Crystal, Theory, Remark, Result
P213 CoSi(110) on F-43m CdSe(110), r2SCAN+rVV10 with HSE06 band edges, this method failed a lab check: a barrier's change between two metals on one substrate, Schottky barrier height for electrons -0.34 eV; Schottky barrier height for holes 1.73 eV
film of In (101) on LiYF4 (101), r2SCAN+rVV10 with HSE06 band edges, -, Schottky barrier height for electrons 3.59 eV
TiS on top of Si (110), r2SCAN with HSE06 band edges, this method failed its lab check, Schottky barrier height for electrons 0.36 eV; Schottky barrier height for holes 0.75 eV
HfW2 on top of AlGaN2 (000-1), r2SCAN with HSE06 band edges, this method failed its lab check, Schottky barrier height for electrons -0.16 eV; Schottky barrier height for holes 4.34 eV